{"formula": "L10 PtNi", "sg": "No. 123", "case": "vanadium-for-Pt substitution, substituted fraction x = 1/16", "xc": "r²SCAN", "remark": "doubtful", "D(E) averaged from about 0.4 eV below to about 0.4 eV above E_F [states/eV per atom]": 1.009, "spin polarization near the Fermi level [%]": -57.66, "total spin moment m_s of the cell [Bohr magnetons]": 16.51, "largest single-site spin moment (m_max) [Bohr magnetons]": 1.540}
{"formula": "Al4Ag5", "sg": "No. 139", "case": "(100) facet, 8.7 Å thin film", "xc": "HSE", "remark": "doubtful: it includes the strain energy of another functional's geometry", "surface energy σ [J m-2]": 1.0}
{"formula": "VFe5C2", "sg": "P21", "xc": "PBEsol+DMFT", "long-time d-shell moment in the paramagnet (maximum over sites) [Bohr magnetons]": 1.012, "largest instantaneous d-electron local moment [Bohr magnetons]": 2.042, "quasiparticle mass renormalisation": 2.138}
{"formula": "Pt2ZrS6", "sg": "No. 12", "case": "2D sheet, 1L nanosheet", "xc": "HSE06+D3", "EA [eV]": 4.5}
{"formula": "CaB12Sn", "sg": "No. 225", "case": "C-for-B substitution (CB), substituted fraction x = 1/48", "xc": "r²SCAN+rVV10", "substitutional energy [eV]": 0.8}
{"formula": "TlCrBF6", "sg": "P1", "xc": "GGA-PBEsol", "magnetization M [Bohr magnetons per atom]": 0.4}
{"formula": "ordered SnS0.4Se1.6", "sg": "No. 12", "case": "2D sheet, 1L nanosheet", "xc": "HSE06+D3", "ionization potential (IP) [eV]": 6.6}
{"formula": "ordered FeTe1.5Se0.5", "sg": "No. 6", "case": "Mn-for-Fe substitution (MnFe) (next to 2 Se and 4 Te), substituted fraction x = 1/8", "xc": "DFT-LDA", "remark": "doubtful: the moment doesn't fit the electron count, so bands are partly filled on this k-mesh", "total spin moment m_s of the cell [Bohr magnetons]": 1.287, "largest single-site spin moment (m_max) [Bohr magnetons]": 1.886}
{"formula": "VTaMgO6", "sg": "No. 8", "xc": "PBEsol+U", "remark": "doubtful", "electron effective mass m* [m_0]": 2.26}
{"formula": "AuNiPd2", "sg": "No. 166", "case": "(10-10) facet, 4.0 Å thin film", "xc": "HISS", "remark": "doubtful: it includes the strain energy of another functional's geometry", "surface energy σ [J m-2]": 1.5}
{"formula": "γ-MnO2", "sg": "No. 12", "case": "(001) facet, 6.0 Å thin film", "xc": "HISS", "remark": "not the ground state", "calculated electronic band gap [eV]": 2.3, "experiment": "bulk MnO2 (β, P42/mnm): band gap = 0.26 eV"}
{"formula": "CrLiK2F6", "sg": "No. 225", "xc": "GGA-PBEsol", "largest single-site spin moment (m_max) [Bohr magnetons]": 2.780}
{"formula": "Li2NbO3", "sg": "C2/m", "case": "(010) surface, 8.8 Å film", "xc": "HSE", "surface energy σ [J m-2]": 1.7}
{"formula": "Ba2Cu2SSe2", "sg": "C2/m", "case": "neutral Se-on-S antisite, 28-atom cell, from the pure elements", "xc": "PBEsol+D3(BJ)", "remark": "doubtful: it includes the strain energy of another functional's geometry", "E_form [eV]": 0.7}
{"formula": "ZnCu6Pt", "sg": "No. 123", "xc": "r²SCAN", "D(E) averaged from about 0.4 eV below to about 0.4 eV above E_F [states/eV per atom]": 0.269}
{"formula": "Sn4AsTe7", "sg": "P-3m1", "case": "Br substituting for Te (site 4 of 4), 1 in 21", "xc": "HSE", "D(E) averaged from about 0.4 eV below to about 0.4 eV above E_F [states/eV per atom]": 0.347}
{"formula": "Pb3SrNaB3N6", "sg": "No. 166", "xc": "r²SCAN", "incompressibility [GPa]": 81}
{"formula": "AlPd7Ge2", "sg": "No. 139", "case": "Cu-for-Ge substitution (CuGe), substituted fraction x = 1/6", "xc": "GGA-PBEsol", "D(E) averaged from about 0.4 eV below to about 0.4 eV above E_F [states/eV per atom]": 0.282}
{"formula": "Hg2CdSTe2", "sg": "No. 36", "case": "(100) facet, 13.3 Å thin film", "xc": "rVV10", "remark": "doubtful: it includes the strain energy of another functional's geometry", "surface energy σ [J m-2]": 0.3}
{"formula": "NbW2TiO8", "sg": "No. 35", "case": "(010) facet, 10.3 Å thin film", "xc": "GGA-PBEsol", "D(E) averaged from about 0.2 eV below to about 0.2 eV above E_F [states/eV per atom]": 0.477}
{"formula": "ZrTi2MoN2", "sg": "P2/m", "case": "neutral Ti-on-Mo antisite, 24-atom cell, from the pure elements", "xc": "GGA-PBEsol", "E_form [eV]": -1.2}
{"formula": "Fe2Mn", "sg": "No. 69", "case": "(001) facet, 11.9 Å thin film", "xc": "r²SCAN", "D(E) averaged from about 0.2 eV below to about 0.2 eV above E_F [states/eV per atom]": 0.925, "spin polarization near the Fermi level [%]": 26.78, "largest single-site spin moment (m_max) [Bohr magnetons]": 2.621}
{"formula": "Ni2FeRhO6", "sg": "No. 146", "case": "Pd-for-Rh substitution (PdRh), substituted fraction x = 1/4", "xc": "r²SCAN", "a [Å]": 4.990, "lattice constant c [Å]": 13.58, "average distance from the impurity site to the 6 nearest atoms [Å]": 2.007, "relative change in mean atomic volume [%]": 0.392}
{"formula": "delafossite AlCuO2", "sg": "No. 166", "case": "Cr-for-Al substitution (CrAl), substituted fraction x = 1/16", "xc": "HISS", "calculated largest spacing between adjacent energy levels near the Fermi level [eV]": 4.458, "calculated gap between the highest occupied and lowest unoccupied levels [eV]": 4.458, "total spin moment m_s of the cell [Bohr magnetons]": 3, "largest single-site spin moment (m_max) [Bohr magnetons]": 2.616}